* zinc-blende ZnS, sulfur divacancy, net charge -2 e: r2SCAN (remark: such values missed their lab check, which had only other elements) initial-state Zn 2p binding-energy shift from the perfect crystal (one atom 1.0 Å from the defect's centre) -0.70 eV, initial-state Zn 2p binding-energy shift from the perfect crystal (mean over 2 atoms 2.2 Å from the defect's centre) -0.67 eV, initial-state Zn 2p binding-energy shift from the perfect crystal (mean over 2 atoms 2.7 Å from the defect's centre) -0.64 eV, initial-state S 2p binding-energy shift from the perfect crystal (one atom 3.0 Å from the defect's centre, the lower in value of 2 sorts there) -0.74 eV, initial-state S 2p binding-energy shift from the perfect crystal (one atom 3.0 Å from the defect's centre, the higher in value of 2 sorts there) -0.60 eV, initial-state S 2p binding-energy shift from the perfect crystal (one atom 3.2 Å from the defect's centre) -1.01 eV
* zinc-blende ZnSe (F-43m), N on Se's site next to a vacancy of Se, charge +1: r2SCAN (remark: such values missed their lab check, which had only other elements) initial-state Zn 2p binding-energy shift from the perfect crystal (one atom 4.9 Å from the defect's centre) 0.90 eV, initial-state Se 3d binding-energy shift from the perfect crystal (mean over 4 atoms 5.2 Å from the defect's centre) 0.08 eV, initial-state Se 3d binding-energy shift from the perfect crystal (mean over 2 atoms 5.3 Å from the defect's centre) 0.51 eV, initial-state Se 3d binding-energy shift from the perfect crystal (mean over 2 atoms 5.4 Å from the defect's centre) 0.51 eV, initial-state Se 3d binding-energy shift from the perfect crystal (one atom 5.9 Å from the defect's centre) 0.06 eV, initial-state Se 3d binding-energy shift from the perfect crystal (one atom 6.1 Å from the defect's centre) 0.52 eV